Simulation summary

Zr2CoGe in P2_1/m, (010) surface plane, t_film = 11.2 Å by r²SCAN -> computed band-gap energy 0.0 eV
LaGa2Al2 in I4/mmm, Ge substituting for Al, 10% Ge by HSE06 -> DOS near EF (about ±0.4 eV) 0.370 states/eV per atom